Calculated properties

amorphous SiO2 with 4.1×10¹⁴ OH/cm², trichloro(cyclopentadienyl)hafnium adsorbed, 1.45 nm² surface unit cell by ωB97M-V//r²SCAN+rVV10 (remark: not checked against measurements; one patch of a glass that a learned potential made; the slab has a lower form) => energy of molecular adsorption, with negative values meaning bound -1.29 eV
low-density amorphous structure of InGaZnO4 at 5.24 grams per cubic centimetre, O atom (neighbours Ga at 1.81 Å (which has 4 O), Zn at 1.89 Å (3 O), In at 2.08 Å (5 O)), undefected host, quenched structure no. 4, broadening width 1 eV, energies corrected to reproduce the experimental peak in ZnO by r²SCAN with a full core hole (remark: not checked against measurements; a learned potential made the glass) => O K-edge XAS peak cross-section (1st of 2 peaks) 1.29 Mb, peak absorption cross section at the oxygen K edge (2nd peak out of 2) 0.92 Mb
HfZrO4 in Pc, C on O's site next to interstitial H, polar orthorhombic phase, Hf and Zr in alternate (001) planes, charge +1, at a 3-fold site of O, C1 symmetry, local vibrational mode: the 4th highest of 4, a bend or wag of H across its bond to C by r2SCAN meta-GGA (remark: the structure may be metastable in r2SCAN; may lie within the host's longitudinal optical band) => fractional contribution of the defect's hydrogen atom to the kinetic energy of the mode 0.46, fractional contribution of the defect's carbon atom to the kinetic energy of the mode 0.38, kinetic energy fraction of the mode localized on a Zr neighbor at 2.12 Å from the defect C 0.02
4H-SiC in P6_3mc, interstitial Fe atom, 4H phase, in the -2 charge state by r2SCAN meta-GGA => on-site IFC of Fe (softest axis) 22.6 eV/Å², intermediate principal value of the onsite force-constant tensor Φ_ii of the iron atom 22.6 eV/Å², on-site force constant of Fe along the stiffest direction 23.3 eV/Å²
gas-phase dissociation Ta(OMe)5 → Ta(OMe)4 + OCH3 by ωB97M-V//ωB97X-D3(BJ) (remark: not checked against measurements) => dissociation energy at 0 K 4.39 eV
gas-phase dissociative electron attachment e⁻ + Fe(allyl)2 → Fe(allyl)⁻ + allyl by ωB97M-V//ωB97X-D3(BJ) (remark: not checked against measurements) => thermochemical threshold at 0 K 2.34 eV
Si(100)-(2×1), with one H on each dimer atom, C atom (in C7H7O; bonded to 2 H, O and C) of reacted benzaldehyde (turned into C7H7O (with H from the slab, on Si)), coverage 0.85 per nm² by r²SCAN on r²SCAN+rVV10 geometries (remark: other products may be lower) => Bader atomic charge q(C) in the electronic ground state 0.55 e, atoms-in-molecules (AIM) charge on C with the core vacancy present and its charge counted -0.56 e, number of electrons gained by the adsorbate on core-hole formation from Bader analysis, which overestimates the charge transfer 0.16
β-Si3N4, substitutional As on the N site, 3-fold Si-coordinated N site, mean distance 1.74 Å, total magnetic moment 1 μB for q = -1 and 0 μB for q = -2, metastable configuration for q = -1 by r2SCAN meta-GGA (remark: one charge is never the lowest (negative U); such barriers missed their lab check, and real ones can be far lower) => ΔE_b for electron capture, q = -1 (classical, from potential energy curves along the configuration coordinate) 0.25 eV, E_b (Marcus), electron capture, q = -1 0.36 eV, ΔE_b for h⁺ capture (Marcus), initial charge state -2 1.31 eV
gas-phase electron–ReO2F2 collision process yielding the ReOF2⁺ fragment ion, a neutral O atom and 2 free electrons by PBE0-D3(BJ)//ωB97X-D3(BJ) (remark: not checked against measurements; a ground state's spin is unsure) => thermochemical threshold at 0 K 15.15 eV
face-centred cubic Ir(111) / O / face-centred cubic Ir(111) stack with O at 3.5 × 10¹⁴ cm⁻², layers listed bottom to top, parallel close-packed rows, the two electrodes aligned by r²SCAN + Landauer transport (remark: this method missed its lab check on sharp joins of pure metals; an idealized interface) => area-specific resistance 0.274 fΩ m², R̄ 34.2 %, Landauer G/A 1.247 ×10¹⁵ S/m²
the aqueous cleavage of the Si-Sn bond of Si(OH)3-SnH3 (a cluster model of SiGeSn) by HF, 3 further explicit waters, etchant at 1 mol/L, associative path by LC-ωPBE-D3(BJ)/SMD//B3LYP-D4 (remark: this method missed its lab check) => ΔG of the reactant complex vs. separated reactants (25 °C) 20.1 kJ/mol, Gibbs free energy of the first transition state (Si-F bond formation and H transfer) relative to the separated reactants at 25 °C 55.6 kJ/mol, G_rel of the 1st intermediate (adduct, T = 25 °C, referenced to separated reactants) 40.8 kJ/mol, ΔG_TS2 relative to the free reactants (Si-Sn breaking, T = 25 °C) 55.9 kJ/mol, Gibbs free energy of the second intermediate (bond cleaved, new group on the central atom) relative to the separated reactants at 25 °C 28.9 kJ/mol, free energy of the third activated complex (H transfer) relative to the sum of the individual reactant free energies at 25 °C 25.2 kJ/mol
polar o-Hf0.5Zr0.5O2 with 6.25% of the cations replaced by La and 1.56% of the O sites left vacant as compensation, (001) thin film under +3% epitaxial strain, equal biaxial, one Hf15Zr15La2O63 SQS supercell, single-domain, Cartesian 1 along the longest lattice vector of the polar cell, 3 along +P with fluorite as the zero of polarization by DFT-LDA (remark: not checked against measurements) => e33 -2.44 C/m2, e31 -3.12 C/m2, e32 -2.16 C/m2, e15 -0.67 C/m2, e24 0.37 C/m2
bare monoclinic-phase HfO2 (-111) substrate, surface Hf atom (bonded to 6 O, and to O of the adsorbate; 0.8 Å below the adsorbate-free surface's top heavy atom; one of 2 alike) beside reacted H2O2 (split into HO2 (on Hf) and H (on O)), at a coverage of 0.76/nm² by r²SCAN ΔSCF on r²SCAN+rVV10 geometries (remark: its lab check passed, but had no case like this; other products may be lower; less sure for a transition metal in a compound) => Hf 4f7/2 relative binding energy (substrate line set to zero) -0.06 eV, initial-state Hf 4f7/2 chemical shift referenced to the substrate signal -0.22 eV, final-state relaxation term in BE(Hf 4f7/2) − BE(substrate Hf 4f7/2) 0.16 eV
Cu at the Σ17 (530)[001] symmetric tilt boundary in bcc Mo, Mo substitutional site, 0.5 Å off the boundary plane, 1 solute/0.87 nm² by r2SCAN meta-GGA (remark: this method missed its lab check) => E_seg vs. substitutional solute in bulk Mo (E_seg < 0: segregation favored) -0.93 eV
amorphous Si28B6P4O75 (BPSG, 3 B : 2 P : 14 Si), one H2 molecule by transition-state theory on PBE0-D3(BJ) on r²SCAN+rVV10 geometries (remark: not checked against measurements; the glass is a bond-switching model; uncertain by an order of magnitude or more; a real film may be far more permeable; in some cells one of the path's saddles is unconfirmed, so the barrier may be too low) => log₁₀[P/(mol m⁻¹ s⁻¹ Pa⁻¹)] for the dilute gas at 25 °C, 5-cell median -18.1, log₁₀[P/(mol m⁻¹ s⁻¹ Pa⁻¹)] for the dilute gas at 200 °C, 5-cell median -16.1, log₁₀[P/(mol m⁻¹ s⁻¹ Pa⁻¹)] for the dilute gas at 400 °C, 5-cell median -15.0, log₁₀[P/(mol m⁻¹ s⁻¹ Pa⁻¹)] for the dilute gas at 900 °C, 5-cell median -13.9
amorphous In-Ga-Zn oxide (In:Ga:Zn = 1:3:2), O atom (bonded to 3 Ga at 1.86 to 2.04 Å), defect-free, quenched sample 7 by LAK on r²SCAN geometries (remark: such values missed their lab check; a learned potential made the glass) => ¹⁷O quadrupolar coupling constant C_Q 5.90 MHz
aqueous reaction Si(NH2)F2-NHSiH3 + F⁻ (Si–N cleavage, SiN_x cluster model), plus 3 explicit H2O, etchant conc. 1 M, proceeding associatively on a path other than the lowest found by r²SCAN-D4/SMD//B3LYP-D4 (remark: this method missed its lab check; ωB97M-V's Si-N barriers are far below those from measured etch rates) => ΔG‡ at 25 °C (maximum rise in G from the reactants or any prior minimum) 63.3 kJ/mol
porous OSG (SiCOH) with CH3/Si = 2/3 (Si27C18O45H54 cell), reaction Si-O + NH3 → Si-NH2 + H-O of one molecule with one Si-O bond, attack on Si bonded to 3 O and 1 C, cleaving one 1.64 Å bond to O that bridges 2 Si at 128°, site chosen for low TS energy by r²SCAN+rVV10 (remark: this method missed its lab check on reaction energies; the glass is a bond-switching model) => reaction energy ΔE referenced to the isolated molecule and the bare glass, negative if favorable 0.13 eV
amorphous Al2O3 with 7.2 OH per nm², reaction [C4H9O3P]H* + MoOCl4 → [C4H9O3P]MoOCl3* + HCl at a full inhibitor layer of butylphosphonic acid (bound by BuPO3H2 + OH* → PC4H10O3* + H2O; 5.4 per nm²), less one molecule per cell,, 1.11 nm² cell by r²SCAN+rVV10 (remark: one patch of a glass that a learned potential made; the reference layer relaxed to a lower form; the slab has a lower form) => reacting H···Cl separation at the transition state 1.50 Å, reacting Mo···O separation at the transition state 2.01 Å, reacting O···H separation at the transition state 1.28 Å, reacting Mo···Cl separation at the transition state 2.81 Å
zinc blende BN, interstitial Li atom, charge state +1, free-carrier scattering neglected, defect concentration 1 × 10²⁰ cm⁻³, T = 300 K, RTA by PBEsol (partly with r²SCAN force constants) + T-matrix and Boltzmann transport (remark: the same calculation in r2SCAN missed its lab check on dopants that give free carriers; the defect's scattering is probably a little low) => 50% accumulation frequency of the lattice thermal conductivity 8.8 THz, phonon mean free path (MFP) at which cumulative κ reaches 50% of the total 390 nm
aqueous-phase conversion of [Cd(HO2)(H2O)5]⁺ to [Cd(H2O2)(OH)2(H2O)3] with release of H⁺, ligand, in any protonation state: peroxide by PBE0-D3(BJ)/SMD//B3LYP-D4 with 12 explicit outer waters (remark: the same calculation in ωB97M-V/SMD missed its lab check; the method's mean absolute error on like measurements is 2.2 log units; a species often fell apart among outer waters) => pKa value at 25 °C 7.5
In2O3 (amorphous), O atom (bonded to 3 In at 2.08 to 2.12 Å), sample 3, generated by quenching, no defect introduced by r²SCAN with semicore states (remark: such values missed their lab check; a learned potential made the glass) => ¹⁷O quadrupolar coupling constant C_Q 4.85 MHz
bare Ru(0001), reaction MoCl5 → MoCl4* + Cl* at a full inhibitor layer of acetic acid (bound by AcOH → C2H3O2* + ½ H2; 7.6 per nm²), less one molecule per cell,, 1.57 nm² cell, gas at 10 Pa by transition-state theory on r²SCAN+rVV10 (remark: not checked against measurements; from a constrained structure, not a true saddle; the adsorbed precursor is ionized, so this holds only at about one per cell; the inhibitors move aside, over an unknown barrier; the top may be a constrained point on the way into the layer; with estimated vibrations) => log10(A / s⁻¹) for the reaction from the adsorbed state at 400 °C 12.2, log k (base 10, k in s⁻¹) for the surface reaction from the adsorbed state at 400 °C 8.3
reaction Al(CH3CH(CH2)CH3)(iPr-amd)* → Al(iPr-amd)* + CH3CH(CH2)CH3* on Al/Co-terminated CoAl(110), iPr-amd: N,N'-diisopropylacetamidinate by harmonic transition-state theory on RPBE//rev-vdW-DF2 => log10 k_fwd (s⁻¹) at 200 °C 13.0, log10 k_fwd (s⁻¹) at 300 °C 13.1, log10 k_fwd (s⁻¹) at 400 °C 13.1, base-10 logarithm of the per-site reverse rate constant in s⁻¹ at 300 °C and unit coverages 4.2